First-principles data

G0W0 from r²SCAN + r²SCAN relaxation energies gives a nitrogen interstitial defect (Nᵢ) in luzonite Ga₀.₇₅Al₀.₂₅As in P-43m, No. 215 (ordered alloy) (remark: a lower state may be missing; a charge may not be stable; not converged with the cell's size; not checked against measurements) a (0/+) donor level above the valence band of 0.23 eV.
G0W0 from r²SCAN + r²SCAN+rVV10 relaxation energies gives a ruthenium interstitial defect (Ruᵢ) in cubic ordered AlSb₀.₇₅As₀.₂₅ in P-43m, No. 215 (ordered alloy) (remark: a lower state may be missing; spin-orbit coupling matters here, and is left out; less sure for a partly filled d or f shell; not converged with the cell's size; not checked against measurements) a (+/2+) double donor level above the valence band of 0.56 eV.
r²SCAN with HSE06 band edges + a polaron self-interaction correction gives Pt on Hf's site in HfSiO4 in I41/amd (remark: spin-orbit coupling matters here, and is left out; less sure for a partly filled d or f shell; the host's gap may be too narrow) a (0/+) donor level above the valence band of 1.16 eV and a (0/+) donor level below the conduction band of 6.08 eV.
r²SCAN with HSE06 band edges predicts that zinc-site iridium (Ir_Zn) in orthorhombic ordered Mg₀.₅Zn₀.₅O in Pmc2₁, No. 26 (ordered alloy) (remark: spin-orbit coupling matters here, and is left out; less sure for a partly filled d or f shell; the host's gap may be too narrow) has a (+/2+) double donor level above the valence band of 1.74 eV, a (+/2+) double donor level below the conduction band of 2.12 eV, a (0/+) donor level above the valence band of 2.80 eV, a (0/+) donor level below the conduction band of 1.06 eV, a (-/0) acceptor level above the valence band of 3.62 eV and a (-/0) acceptor level below the conduction band of 0.25 eV.